Calculations on the monoclinic B9C2N9(001) surface [Pm, monoclinic] with r2SCAN yield a surface energy σ of 0.06 J m⁻². Calculations on the hexagonal Ti3Re2AlB4(0001) surface [P63/mmc, hexagonal] with r2SCAN yield a surface energy σ of 2.47 J m⁻². Calculations on the (001) surface of Pt5Cu [I4/mmm] with PBEsol yield a surface energy σ of 2.18 J m⁻². With r2SCAN, we obtain for the monoclinic Li5AlTe4(001) surface [P21/m, monoclinic] a surface energy σ of 0.18 J m⁻².